Computed values

crystal & symmetry & method & electronic density of states near the Fermi level (within about 0.4 eV) [states/eV per atom] \\
\hline
tetragonal RuRhAl$_2$ & P4/mmm & r2SCAN+rVV10 & 0.370 \\
trigonal SnMoS$_2$Se$_2$ & P3m1 & DFT (LDA) & 0.257 \\